Computed values

GaS, isolated sheet | PET-OMAD-S (machine-learned potential) | lowest optical phonon at the zone centre (negative if imaginary): 66.02 cm⁻¹
MoNbS4 in P-6m2, under biaxial strain of +3% in the (0001) plane, other dimensions fixed | PBE+D3(BJ) | lowest optical phonon at the zone centre (negative if imaginary): 25.35 cm⁻¹
δ′-NbN in P63/mmc, +2% biaxial strain in the (0001) plane | DFT-PBEsol | lowest optical phonon at the zone centre (negative if imaginary): 154.6 cm⁻¹
GeHfIn2O7 in Cm | DFT-PBE | lowest optical phonon at the zone centre (negative if imaginary): 79.22 cm⁻¹
As2Te3, isolated sheet | PET-MAD-S 1.6+D3(BJ) (machine-learned potential) | lowest optical phonon at the zone centre (negative if imaginary): 24.08 cm⁻¹
rutile GeO2, rutile-type starting structure | DFT-PBE | lowest optical phonon at the zone centre (negative if imaginary): 151.1 cm⁻¹
ordered Cd0.5Zn0.5Te in P3m1, under biaxial strain of +3% in the (0001) plane, other dimensions fixed | bond-order (force field) | lowest optical phonon at the zone centre (negative if imaginary): 61.46 cm⁻¹
γ-HTi in P42/mmc | DFT-PBE | lowest optical phonon at the zone centre (negative if imaginary): 192.6 cm⁻¹
TaNb2C3 in I4/mmm | SevenNet-l3i5 (machine-learned potential) | lowest optical phonon at the zone centre (negative if imaginary): 111.3 cm⁻¹
ordered Al1.5Ga0.5O3 in Cm, (010) in-plane biaxial strain of -3% | DFT-PBEsol | lowest optical phonon at the zone centre (negative if imaginary): 155.5 cm⁻¹
ordered Si0.5Ge0.5 in Pmma | DFT-PBE | lowest optical phonon at the zone centre (negative if imaginary): 98.79 cm⁻¹
O1-NiO2 in P-3m1, (0001) in-plane biaxial strain of -0.5% | PBE+D3(BJ) | lowest optical phonon at the zone centre (negative if imaginary): 484.0 cm⁻¹
Br3CuPRb4 in P-6m2 | PET-OMat-S (machine-learned potential) | lowest optical phonon at the zone centre (negative if imaginary): 21.38 cm⁻¹
MoO5Zr in I4mm | SevenNet-l3i5 (machine-learned potential) | lowest optical phonon at the zone centre (negative if imaginary): -161.8 cm⁻¹
BiNaO3 in R3c | DFT-r2SCAN | lowest optical phonon at the zone centre (negative if imaginary): 151.1 cm⁻¹
AlO3Y in P3m1, pressurized to 6 GPa | PET-OMAD-S+D3(BJ) (machine-learned potential) | lowest optical phonon at the zone centre (negative if imaginary): 158.3 cm⁻¹
CuScTe2 in R-3m | PET-MAD-S 1.6 (machine-learned potential) | lowest optical phonon at the zone centre (negative if imaginary): -57.20 cm⁻¹
wurtzite GaN, (11-20) in-plane biaxial strain of -1.5% | Tersoff (force field) | lowest optical phonon at the zone centre (negative if imaginary): 149.7 cm⁻¹
cotunnite-type CdF2, keeping the CaF2 lattice | DFT-PBE | lowest optical phonon at the zone centre (negative if imaginary): 41.73 cm⁻¹ | mean electronic relative permittivity: 3.080 | long-wavelength refractive index (mean over directions): 1.755; vs measured: unstrained CdF2 (Fm-3m): refractive index 1.56 (at 589 nm, 298 K); unstrained CdF2 (fluorite, Fm-3m): electronic permittivity 2.4
ZrPtSi in F-43m, -1.5% biaxial strain in the (001) plane, other dimensions held | DFT (LDA) | lowest optical phonon at the zone centre (negative if imaginary): 230.2 cm⁻¹
N2VZr in P-3m1 | SevenNet-l3i5 (machine-learned potential) | lowest optical phonon at the zone centre (negative if imaginary): 132.8 cm⁻¹
AsBrMo in R3m, pressurized to 2 GPa | PET-MAD-S 1.6+D3(BJ) (machine-learned potential) | lowest optical phonon at the zone centre (negative if imaginary): 148.0 cm⁻¹
D022 Al3Nb | PET-OMat-S (machine-learned potential) | lowest optical phonon at the zone centre (negative if imaginary): 175.5 cm⁻¹
trigonal Se in P3221, +2% biaxial strain in the (0001) plane, other dimensions held | PBE+D3(BJ) | lowest optical phonon at the zone centre (negative if imaginary): 117.5 cm⁻¹